DFT results

- rhombohedral HfVMn4 [R3m, no. 160]: r²SCAN sizes of spin moments (with spin-orbit coupling, Hf) 0.23 μB, sizes of spin moments (with spin-orbit coupling, V) 2.14 μB, net spin moment (with spin-orbit coupling) 3.84 μB per formula unit
- monoclinic Bi2MnCl8 [C2/m, no. 12]: r²SCAN+U+rVV10 sizes of spin moments (with spin-orbit coupling, Mn) 4.48 μB, net spin moment (with spin-orbit coupling) 5.00 μB per formula unit
- Rb3TlCe3Se8 [R-3m]: r²SCAN+rVV10 sizes of spin moments (with spin-orbit coupling, Ce) 0.63 μB, net spin moment (with spin-orbit coupling) 1.79 μB per formula unit
- trigonal CuCrIrO6 [P-31c, no. 163]: r²SCAN sizes of spin moments (with spin-orbit coupling, Cu) 0.61 μB, sizes of spin moments (with spin-orbit coupling, Cr) 1.59 μB, sizes of spin moments (with spin-orbit coupling, Ir) 0.66 μB
- triclinic NaNb2WO8 [P-1, no. 2]: r²SCAN+U sizes of spin moments (with spin-orbit coupling, W) 0.37 μB
- WP2O7 [Pa-3]: r²SCAN+U sizes of spin moments (with spin-orbit coupling, W) 0.94 μB
- monoclinic Cs2Y2PaSe6 [C2/m, no. 12]: r²SCAN+rVV10 sizes of spin moments (with spin-orbit coupling, Pa) 0.88 μB, net spin moment (with spin-orbit coupling) 0.93 μB per formula unit
- cubic ZrNi4Sb [F-43m, no. 216]: r²SCAN sizes of spin moments (with spin-orbit coupling, Ni) 0.35 μB, net spin moment (with spin-orbit coupling) 1.06 μB per formula unit
- monoclinic Bi5Fe2O12 [C2/m, no. 12]: r²SCAN+U sizes of spin moments (with spin-orbit coupling, Fe) 3.93 μB
- Pu2Te4O11Cl2 [P-1]: r²SCAN sizes of spin moments (with spin-orbit coupling, Pu) 3.33 μB, net spin moment (with spin-orbit coupling) 7.68 μB per formula unit
- monoclinic CaEu2SbO6 [P2_1/c, no. 14]: r²SCAN sizes of spin moments (with spin-orbit coupling, Eu) 6.31 μB
- orthorhombic Cr5CoIr6 [Immm, no. 71]: r²SCAN sizes of spin moments (with spin-orbit coupling, Co) 1.92 μB
- tetragonal Sn2MoO6 [P4_2/mnm, no. 136]: r²SCAN+U sizes of spin moments (with spin-orbit coupling, Mo) 1.13 μB
- PbCd2NpO6 [R3]: r²SCAN sizes of spin moments (with spin-orbit coupling, Np) 0.98 μB
- orthorhombic NaAm2S3 [Immm, no. 71]: r²SCAN sizes of spin moments (with spin-orbit coupling, Am) 5.95 μB, net spin moment (with spin-orbit coupling) 12.70 μB per formula unit
- monoclinic Cs2AmCl8 [C2/m, no. 12]: r²SCAN+rVV10 sizes of spin moments (with spin-orbit coupling, Am) 4.86 μB
- tetragonal Ni2RhPt [P4/mmm, no. 123]: r²SCAN sizes of spin moments (with spin-orbit coupling, Ni) 0.98 μB, sizes of spin moments (with spin-orbit coupling, Rh) 0.96 μB, sizes of spin moments (with spin-orbit coupling, Pt) 0.32 μB, net spin moment (with spin-orbit coupling) 3.07 μB per formula unit
- tetragonal CeAcSbO2 [I4mm, no. 107]: r²SCAN sizes of spin moments (with spin-orbit coupling, Ce) 0.62 μB
- Ir2MnGa [Fm-3m]: r²SCAN sizes of spin moments (with spin-orbit coupling, Mn) 3.76 μB
- tetragonal Zr2VAuN [P4/mmm, no. 123]: r²SCAN sizes of spin moments (with spin-orbit coupling, V) 1.52 μB
- triclinic CuPtF6 [P-1, no. 2]: r²SCAN sizes of spin moments (with spin-orbit coupling, Cu) 0.77 μB, net spin moment (with spin-orbit coupling) 0.99 μB per formula unit
- Rb3Sc3NpS8 [R-3m]: r²SCAN+rVV10 sizes of spin moments (with spin-orbit coupling, Np) 2.76 μB
- EuAmZrVO6 [Cm]: r²SCAN+U sizes of spin moments (with spin-orbit coupling, Eu) 6.46 μB, sizes of spin moments (with spin-orbit coupling, Am) 5.57 μB, sizes of spin moments (with spin-orbit coupling, V) 1.52 μB, net spin moment (with spin-orbit coupling) 14.82 μB per formula unit
- orthorhombic Cs2OsCl2F4 [Fmmm, no. 69]: r²SCAN+rVV10 sizes of spin moments (with spin-orbit coupling, Os) 0.91 μB